Simulation summary

With r2SCAN+rVV10//rev-vdW-DF2, we obtain for the elementary step cyclo[CH(SiCl)CHCHCHCH]* → cyclo[CH(Si)CHCHCHCH]* + Cl* on Si-terminated HfSi (210), axes b < c < a (remark: not checked against measurements) a surface reaction energy ΔE, each adsorbate in its own cell of 0.17 eV.
Calculations on CH3CHCH2* → CH3CHCH* + H* on the Al-terminated Ni2Al3(10-11) surface with r2SCAN+rVV10//rev-vdW-DF2 (remark: not checked against measurements) yield a surface reaction energy ΔE, each adsorbate in its own cell of 0.36 eV.
With rev-vdW-DF2, we obtain for the reaction Rh(hfac)(CO)2* → Rh(CF3C(O)CC(CF3)O)(CO)2* + H* on Rh(100) (hfac: hexafluoroacetylacetonate) (remark: this method puts whole depositions too far uphill) a surface reaction energy ΔE, each adsorbate in its own cell of 0.31 eV.
Calculations on the reaction Hf(NH3)(Cp)* → Hf(Cp)* + NH3* on Hf/N-terminated HfN(100) with r2SCAN+rVV10//rev-vdW-DF2 (remark: this method puts whole depositions too far uphill) yield a surface reaction energy ΔE, each adsorbate in its own cell of -0.40 eV.